formula  symmetry  system  method  MLIP migration barrier of interstitial Li along the lowest-energy path [eV]
garnet-type Ca3In2Si3O12  -  ion: Li, by: interstitial, directions: 1  a learned potential (on structures that it relaxed and DFT didn't)  0.40
Mg3V2O8  P4332, #212  ion: Li, by: interstitial, directions: 1  a learned potential (on structures that it relaxed and DFT didn't)  2.02
Zn11Fe6Sn6O32  R32, #155  ion: Li, by: interstitial, directions: 1  a learned potential (on structures that it relaxed and DFT didn't)  2.38